Relaxed structures from a DFT study of the gas-phase protolysis Ti(CH3O)F3 + CH3OH → Ti(CH3O)2F2 + HF

They can include metastable forms and fragments. Learned potentials proposed many of the starting structures.

The reactants' complex (2 C, 3 F, 7 H, 2 O and 1 Ti atoms, singlet), relaxed in ωB97X-D3(BJ):
15
pbc="F F F"
Ti -0.236 -0.045 -0.264
C -2.198 1.613 -1.8
H -2.444 2.152 -0.87
H -1.763 2.32 -2.525
H -3.12 1.186 -2.227
O -1.28 0.581 -1.532
F 1.388 0.41 -0.836
F -0.541 -1.793 -0.366
F -0.901 1.005 1.032
C 2.075 -1.519 1.441
H 1.801 -2.367 0.8
H 2.882 -0.944 0.961
H 2.4 -1.895 2.423
O 0.892 -0.722 1.582
H 1.045 0.019 2.181
